First-principles data

When a complex of aluminum on a lattice site and gold on a lattice site in Si (charge +1, spin 1/2, about Cs symmetry, nucleus: Si with 4 Si at 2.33 to 2.36 Å, 6.17 Å from the atom with the most spin, mean of 2 alike) is calculated with DD-PBE0 on HSE06 geometries (remark: the isotropic part lacks core polarization), the A_iso(²⁹Si) is -6.10 MHz and the ²⁹Si dipolar hyperfine coupling T (A∥ = a_iso + 2T) is -3.77 MHz.
We ran DD-PBE0 on HSE06 geometries on a complex of fluorine at an interstitial site and oxygen at an interstitial site in 4H-SiC (4H polytype, charge 0, spin 1/2, about Cs symmetry, nucleus: Si with 1 O at 1.75 Å, 1 F at 1.80 Å and 3 C at 1.89 Å, 2.72 Å from the atom with the most spin) (remark: this charge is never the stable one; the isotropic part lacks core polarization) and found that its A_iso(²⁹Si) is -41.5 MHz and its ²⁹Si dipolar hyperfine coupling T (A∥ = a_iso + 2T) is -4.61 MHz.
We ran DD-PBE0 on HSE06 geometries on a complex of titanium at the silicon position and a nitrogen vacancy in β-Si₃N₄ (charge -3, spin 1, on the N site with 3 Si at a mean 1.74 Å, about Cs symmetry, nucleus: Si with 4 N at 1.71 to 1.75 Å, 5.14 Å from the atom with the most spin, mean of 2 alike) (remark: the ground state is unsure; the isotropic part lacks core polarization) and found that its A_iso(²⁹Si) is -5.31 MHz and its ²⁹Si dipolar hyperfine coupling T (A∥ = a_iso + 2T) is -0.28 MHz.